{"formula": "Sc5Zn4Al", "sg": "P4/mmm, #123", "xc": "r2SCAN meta-GGA", "volume [Å³ per atom]": 18.6}
{"formula": "MnNiAs4", "sg": "P2/m", "xc": "r2SCAN meta-GGA", "field gradient Vzz (Mn) [×10²¹ V/m²]": 1.86, "field gradient's asymmetry (Mn)": 0.56, "quadrupole coupling size (Mn) [MHz]": 14.8, "highest NQR line (Mn) [MHz]": 4.22, "field gradient Vzz (Ni) [×10²¹ V/m²]": 1.06, "field gradient's asymmetry (Ni)": 0.59}
{"formula": "RbZnP", "sg": "P-6m2", "xc": "r²SCAN+rVV10 shifted to the HSE06 gap", "refractive index at long wavelengths": 2.59, "electronic permittivity": 6.73, "refractive index at 589 nm": 2.94, "birefringence at long wavelengths": 0.594, "birefringence at 589 nm": 0.865, "onset of direct absorption at 1 per μm [eV]": 1.59}
{"formula": "Co3Ni12Al", "sg": "P4/mmm, #123", "xc": "r2SCAN meta-GGA", "magnetisation [T]": 0.93, "spin polarisation at Fermi level [%]": -66}
{"formula": "Zr3Ag2Zn", "sg": "P4/mmm", "xc": "r2SCAN meta-GGA", "volume [Å³ per atom]": 19.6}
{"formula": "Tb3Au3Ga8", "sg": "Immm, #71", "xc": "r2SCAN meta-GGA", "plasma frequency [eV]": 2.89, "rms Fermi velocity [×10⁵ m/s]": 5.30, "resistivity times mean free path [×10⁻¹⁶ Ω m²]": 35.2, "lowest plasma frequency [eV]": 2.55, "highest plasma frequency [eV]": 3.21, "resistivity times mean free path along best axis [×10⁻¹⁶ Ω m²]": 30.1}
{"formula": "Na2MnHf2Se6", "sg": "C2/m, #12", "xc": "HSE06 hybrid DFT", "calculated band gap [eV]": 1.91}
{"formula": "CaMgGa2", "sg": "Pnma", "xc": "r2SCAN meta-GGA", "field gradient Vzz (Ca) [×10²¹ V/m²]": 1.16, "field gradient's asymmetry (Ca)": 0.17, "quadrupole coupling size (Ca) [MHz]": 1.15, "highest NQR line (Ca) [MHz]": 0.245, "field gradient Vzz (Mg) [×10²¹ V/m²]": 1.21, "field gradient's asymmetry (Mg)": 0.68}
{"formula": "HfTiCAs", "sg": "P63mc, #186", "xc": "r2SCAN meta-GGA", "colour CIELAB (L*)": 72, "colour CIELAB (a*)": -2, "colour CIELAB (b*)": 1, "colour CIELAB (C*)": 2}
{"formula": "C14H13AgF6N5P", "sg": "P-1", "xc": "r²SCAN+rVV10", "hole mass (along [101]) [m_e]": 13, "hole mass (at 23° from [10−1]) [m_e]": 19}
{"formula": "Tm2Ni2Sn", "sg": "P4/mbm, #127", "xc": "r2SCAN meta-GGA", "elastic constant (C11) [GPa]": 154, "elastic constant (C12) [GPa]": 67.9, "elastic constant (C13) [GPa]": 82.0, "elastic constant (C33) [GPa]": 125, "elastic constant (C44) [GPa]": 50.6, "elastic constant (C66) [GPa]": 43.7}
{"formula": "LaYAg3", "sg": "Cmcm, #63", "xc": "r2SCAN meta-GGA", "reflectance (450 nm) [%]": 48, "reflectance (550 nm) [%]": 62, "reflectance (633 nm) [%]": 63, "reflectance (650 nm) [%]": 64}